Computed values

Within sX-LDA, C₁₀H₈Br₂Cl₂N₂Pd (space group #2) (at 0.5 GPa) (remark: doubtful) is found to have an electron band mass of 5.00 m_0.
SrCaTi₄O₁₀ (space group #1) (-2% biaxial strain in the (100) plane) was studied in r²SCAN, where its electron band mass equals 1.21 m_0.
AgCd₂AlSe₄ (space group #8) was studied in TASK, where its electron band mass equals 0.19 m_0.
Within r²SCAN, Ti2Pd2GaSb (space group Ama2) (at 5 GPa) (remark: doubtful) is found to have an electron band mass of 1.09 m_0.